When a tetragonal RuO₂ (100)/hexagonal MnBi (101̄0) stack is calculated with r2SCAN+rVV10, the separation work is 1.68 J m⁻².

We ran r2SCAN+rVV10 with HSE06 band edges on Al-site Mn in potassium aluminum arsenide K₃Al₂As₃ (P2₁/m, No. 11) (in the growth limit that most favours this defect) and found that its defect formation enthalpy with the Fermi energy at midgap is 0.18 eV.

When the strontium yttrium manganese sulfide SrYMnS₄ (P1̄, No. 2) is calculated with r2SCAN shifted to the HSE06 gap, the refractive index extrapolated to infinite wavelength is 2.56, the optical permittivity ε_opt is 6.58, the real part of the complex refractive index at 589 nm is 2.65, the long-wavelength Δn is 0.380, the Δn(589 nm) is 0.695 and the E_onset (direct absorption, α = 1/μm) is 1.70 eV.

We ran r2SCAN+U on V3O7 (P21) and found that its E_f is -2.29 eV atom⁻¹. In experiments on V3O7 (C2/c), the formation enthalpy is -2327.9 kJ/mol (298 K).

We ran r2SCAN + SOC on Hf₂MoCo₃ intermetallic (P6₃/mmc, No. 194) and found that its magnetic anisotropy constant K is 0.35 MJ/m³ and its E_MAE is 0.065 meV per magnetic atom.

When Co8Al (I4/mmm) is calculated with r2SCAN + SOC, the magnetic anisotropy constant K is -0.15 MJ/m³ and the E_MAE is -0.012 meV per magnetic atom.

When Hf₂MnFe intermetallic (P4/mmm, No. 123) is calculated with r2SCAN + SOC, the magnetic anisotropy constant K is -4.96 MJ/m³ and the E_MAE is -1.0 meV per magnetic atom.

We ran DFT (r2SCAN) on the thorium platinum silicide ThPt₃Si (I4mm, No. 107) and found that its principal EFG component V_zz at the Th site is 3.74 ×10²¹ V/m², its Th quadrupolar coupling constant C_Q (absolute value) is 281 MHz and its highest nuclear quadrupole resonance frequency of thorium is 84.3 MHz.

When Au-197 Mossbauer data on LaPdAuSn₂ intermetallic (P2₁/m, No. 11) is calculated with DFT (r2SCAN), the electric quadrupole splitting at the gold nucleus is -1.33 mm/s, the principal EFG component V_zz at the Au site is -12.5 ×10²¹ V/m² and the EFG asymmetry (Au) is 0.08.

We ran DFT (r2SCAN) on the rhodium platinum indium boride Rh₂PtInB (P4/mmm, No. 123) and found that its EFG asymmetry (Rh) is 0.28, its principal EFG component V_zz at the Pt site is -18.8 ×10²¹ V/m² and its EFG asymmetry (Pt) is 0.00.

When the gold scandium sulfide AuScS₂ (P2/c, No. 13) is calculated with DFT (r2SCAN), the principal EFG component V_zz at the Au site is -42.2 ×10²¹ V/m², the EFG asymmetry (Au) is 0.05, the Au quadrupolar coupling constant C_Q (absolute value) is 558 MHz and the highest nuclear quadrupole resonance frequency of gold is 279 MHz.

When Zr6VTe2 (P-62m) is calculated with DFT (r2SCAN) (remark: With all its spins parallel, the crystal lies 47 meV per spin above this order in r2SCAN, which is far less than in the model. So its spins don't follow the model, and none of these values can be relied on), the Néel temperature is 289 K, the mean-field critical temperature is 394 K, the Weiss temperature θ_W is -365 K and the magnon bandwidth W is 127 meV.

We ran r2SCAN + SOC on RbCu2TaTe4 (Ama2) (remark: The undoped crystal's own electrons and holes change the coefficient by 10 μV/K or more up to 10¹⁸ per cm³ at 900 K, and the second set's often at heavier doping and lower temperature too. Those values hang on the gap, and on giving electrons and holes the same relaxation time. r2SCAN usually makes a gap too narrow. HSE06 gives these bands a gap of 1.70 eV) and found that its ratio of a-axis electrical conductivity to relaxation time at 600 K without doping is 5e-05 ×10¹⁸ per Ω m s, its ratio of b-axis electrical conductivity to relaxation time at 600 K without doping is 1.5e-05 ×10¹⁸ per Ω m s and its intrinsic σ/τ along c at 600 K is 3.5e-05 ×10¹⁸ per Ω m s.

We ran DFT (r2SCAN) on Co₃Ni₃Pt intermetallic (P6₃/m, No. 176) and found that its principal EFG component V_zz at the Pt site is -4.01 ×10²¹ V/m² and its EFG asymmetry (Pt) is 0.00.

When the 193Ir Mössbauer spectrum of Ba6IrPd2Au (R3) is calculated with DFT (r2SCAN), the electric quadrupole splitting at the iridium nucleus is -0.61 mm/s, the principal EFG component V_zz at the Ir site is -3.95 ×10²¹ V/m² and the EFG asymmetry (Ir) is 0.00.

We ran DFT (r2SCAN) on the cesium rubidium osmium oxide Cs₂Rb₃OsO₆ (C2/m, No. 12) and found that its principal EFG component V_zz at the Os site is 20.0 ×10²¹ V/m² and its EFG asymmetry (Os) is 0.11.